First-principles data

DFT-PBEsol run on PbSbO2I, (110) film, about 11 Å thick (on the ordered crystal's own axes) finished: electron affinity = 3.56 eV
DFT-PBEsol run on TiRu6Si5 [Cmmm] finished: lowest optical phonon at the zone centre (negative if imaginary) = 86.67 cm⁻¹
optPBE-vdW run on TiRhZn(11-20) surface [No. 164], d_slab = 8.7 Å (remark: doubtful: it includes the strain energy of another functional's geometry) finished: surface energy = 1.64 J/m2
hybrid DFT (HSE06) run on Zr3NbBi(001) surface [No. 12], d_slab = 11.0 Å (remark: doubtful: it includes the strain energy of another functional's geometry) finished: surface energy = 0.89 J/m2
vdW-DF2 run on La2CrAl3 [No. 194] finished: density of states within about 0.4 eV of the Fermi level = 0.759 states/eV per atom, spin polarisation near the Fermi level = -6.59 %, largest spin moment on one atom = 2.760 μB
LDA (VWN) run on CsLiPbSe2, (001) thin film, thickness t ≈ 10 Å (ordered-cell indices), Tl substitution at the outermost Cs sites finished: theoretical smallest direct gap = 1.121 eV
DFT (r2SCAN) run on Fe2Ir3 [R-3m], (10-11) surface, 6.9 Å film finished: mean distance to the nearest neighbour = 2.501 Å, distance between the film's outermost nuclei = 6.308 Å, shortest distance between two atoms = 2.460 Å
DFT-PBEsol run on WCr, (001) film, about 13 Å thick ({110} on the underlying cubic axes), with V for the outermost Cr finished: mean distance to the nearest neighbour = 2.578 Å, height between the outermost atoms = 10.60 Å, distance from a replaced site to the nearest atom of the rest of the film = 2.569 Å
HSE06+D3 run on H3OBr [No. 160], two-dimensional (2D) nanosheet, thickness 1 layer finished: theoretical band gap = 6.42 eV
hybrid DFT (HSE06) run on LaBr3, (0001) film, about 11 Å thick finished: theoretical band gap = 4.53 eV
DFT (r2SCAN) run on In5GaP4As2 [No. 115], neutral V_As center, supercell of 24 atoms finished: theoretical widest gap near the Fermi level = 0.483 eV, theoretical gap between filled and empty levels = 0.000 eV
DFT-PBEsol run on ordered CaHf0.5Zr0.5Sb2 [No. 10], neutral Hf_Ca center (site 1 of 2), supercell of 32 atoms finished: density of states within about 0.4 eV of the Fermi level = 0.334 states/eV per atom
DFT-PBEsol run on HfZr5O6 [P-62m] finished: shear modulus (Hill average) = 127.0 GPa, Young's modulus (Hill average) = 318.6 GPa, elastic constant C11 = 364.2 GPa, elastic constant C12 = 110.9 GPa, elastic constant C13 = 153.7 GPa, elastic constant C33 = 380.7 GPa
MVS run on Mg2ZrO4(010) surface [No. 12], d_slab = 8.3 Å finished: ionization potential = 4.63 eV
PET-OMat-S+D3(BJ) (machine-learned potential) run on Ga4AlAsSb4 [Cm], (010) surface, 4.3 Å film finished: surface energy = 0.61 J/m2
AM05 run on TiWPt2Si4 [No. 123], Ta_Ti center, substituted fraction x = 1/4 finished: density of states within about 0.4 eV of the Fermi level = 0.476 states/eV per atom